DFT results

Formula  Symmetry  System  Method  Result
Al7BN8  Cm, No. 8  Co substituting for B, alloy with an ordered atomic arrangement  HSE06 hybrid DFT  distance between Co and its nearest neighbor N in the -2 charge state 2.11 Å; distance of the Co atom from the lattice site, charge -2 0.16 Å
silicon carbodiimide nitride  Aea2, No. 41  Co substituting for C  HSE06 hybrid DFT  distance between Co and its nearest neighbor N in the +1 charge state 1.67 Å; distance of the Co atom from the lattice site, charge +1 1.00 Å; distance between Co and its nearest neighbor N in the 0 charge state 1.68 Å; distance of the Co atom from the lattice site, charge 0 1.06 Å; distance between Co and its nearest neighbor N in the -1 charge state 1.71 Å; distance of the Co atom from the lattice site, charge -1 0.92 Å